PtFeP6 (#13) by DFT (r2SCAN) → net magnetic moment 0.00 μB per atom
CaGe2O5 (#60) by DFT (r2SCAN) → computed band gap 3.21 eV
Hf2Te (#12), NSP calculation by DFT (r2SCAN) → formation energy -0.57 eV per atom
Sr3BeO4 (Pnma) by r²SCAN+rVV10 → density 4.76 g/cm³, energy above competing phases 30 meV/atom, cohesive energy 5.65 eV/atom
GaIrGe (#216) by DFT (r2SCAN) → density 10.83 g/cm³, energy above competing phases 115 meV/atom, cohesive energy 4.91 eV/atom, states at Fermi level 0.55 per eV per atom
Bi2Pd15Ca3 (#194) by DFT (r2SCAN) → density 10.29 g/cm³, energy above competing phases 48 meV/atom, cohesive energy 4.02 eV/atom, states at Fermi level 0.35 per eV per atom
Ba3Hf2O7 (I4/mmm) by r²SCAN+rVV10 → bulk modulus 140 GPa
ordered LiBaSr0.5Ca0.5SiN3 (#15) by DFT (r2SCAN) → formation energy -1.11 eV per atom
Pb8AgLi6Cl24 (#5) by HSEsol → volume 27.3 Å³ per atom
SnCu2Tl2Se4 (#72) by r²SCAN+rVV10 → bulk modulus 35 GPa
Al2Zn7Mg12 (#143) by DFT (r2SCAN) → volume 18.5 Å³ per atom
As6S5 (P1) by r²SCAN+rVV10 → formation energy -0.12 eV per atom
CoCaSi2 (#11), (0 0 1) surface plane, NSP calculation by DFT (r2SCAN) → surface energy 1.19 J/m²
WTa4GeB2 (#140), (0 0 1) surface plane by DFT (r2SCAN) → surface energy 2.68 J/m²
Ti2Si3Se (#63) by DFT (r2SCAN) → density 4.41 g/cm³, cohesive energy 4.93 eV/atom, states at Fermi level 0.444 per eV per atom
Be3ReWSi (#186), (10-10) surface plane by DFT (r2SCAN) → work function 4.98 eV
2H-MnBaO3 (#194) by r²SCAN+rVV10 → net magnetic moment 0.00 μB per atom
PaTe3 (P21/m) by r²SCAN+rVV10 → volume 32.5 Å³ per atom
HfLu2K2O6 (#12) by hybrid DFT (HSE06) → computed band gap 5.74 eV
SrCaBN2H (Pnma) by DFT (r2SCAN) → formation energy -1.14 eV per atom
Ba3Ta5ReO33P6 (#1) by DFT (r2SCAN) → formation energy -2.84 eV per atom
W5Sc11O32 (#3) by r²SCAN+U (remark: the magnetic order is undecided) → net magnetic moment 0.02 μB per atom
Al2GaCuNi2 (#164) by DFT (r2SCAN) → volume 12.1 Å³ per atom
Fe2MnNb2Si (#63) by DFT (r2SCAN) → energy above competing phases 8 meV/atom, states at Fermi level 0.56 per eV per atom
In2Si2O7 (#14) by DFT (r2SCAN) → net magnetic moment 0.00 μB per atom
ordered Hf0.5Ti0.5O2 (#146) by r²SCAN, harmonic → lowest optical phonon at Γ (negative if imaginary) by r2SCAN 92 cm⁻¹, highest phonon at Γ without the LO shift by r2SCAN 788 cm⁻¹, lowest phonon among the waves that double the cell (negative if imaginary) by r2SCAN 57 cm⁻¹, most imaginary phonon (negative, or 0 if there is none) by r2SCAN 0 cm⁻¹, top of the phonon spectrum by r2SCAN 803 cm⁻¹, mean phonon frequency by r2SCAN 380 cm⁻¹
Fe17V2O48P11 (#1) by r²SCAN+U → formation energy -2.16 eV per atom
Pr2SeS2 (Pnma) by hybrid DFT (HSE06) (remark: 4f levels left out) → computed least direct gap 1.23 eV, computed band gap with spin-orbit coupling 1.16 eV
Pd3Cs2Se4 (#69) by r²SCANh → formation energy -0.93 eV per atom
Ca2Ba6As2Te5 (#166) by r²SCAN+rVV10 → bulk modulus 35 GPa
NaGeSiN3 (#4) by r²SCAN+rVV10 → shear modulus 103 GPa, Young's modulus 260 GPa
Pd6LaNa2KB2 (#191) by DFT (r2SCAN) → net magnetic moment 0.00 μB per atom